DFT results

At the PBEsol on HSE06 geometries level, a complex of titanium at the silicon position and hydrogen at an interstitial site in β-Si3N4 (charge 0, spin 1/2, about Cs symmetry, nucleus: Ti with 5 N at 1.91 to 2.54 Å and 1 H at 2.32 Å, part of the defect and with the most spin) (remark: transition-metal guests' couplings missed their lab check; much of the isotropic part may be the PAW potential's error; the orbital term is left out, and may be large) shows an isotropic ⁴⁷Ti hyperfine coupling a of 29.2 MHz.

At the r2SCAN+rVV10 level, a Si atom (bonded to 3 H and N, and to O of the surface) of intact adsorbed trisilylamine on bare α-Al2O3(0001) (coverage 0.73 per nm²) (remark: at best metastable, as a reacted form is lower) shows a shortest bond length Si-H of 1.48 Å, a longest bond length Si-H of 1.70 Å, a bond length Si-N of 2.03 Å, a bond length Si-O (to the surface) of 1.71 Å and a height above the adsorbate-free surface's top heavy atom of 1.9 Å.

According to RPBE at r2SCAN's lattice, a complex of aluminum at the silicon position and a carbon self-interstitial in 4H-SiC (4H polytype, charge +1, Cs symmetry) has a bond length C-C (at the defect) of 1.265 Å.

At the ωB97X-D3(BJ) level, gaseous SiMe3(CH2tBu) (name: trimethyl(neopentyl)silane) shows a shortest Si-C distance (center to ligand) of 1.877 Å, a longest Si-C distance (center to ligand) of 1.888 Å, a smallest C-Si-C angle of 106 degrees and a largest C-Si-C angle of 115 degrees.